Task: estimate the DFT-r2SCAN result for Eu2NiH6 (I4/mmm).
Answer: reflectance (450 nm) 18 %, reflectance (550 nm) 15 %, reflectance (633 nm) 12 % and reflectance (650 nm) 13 %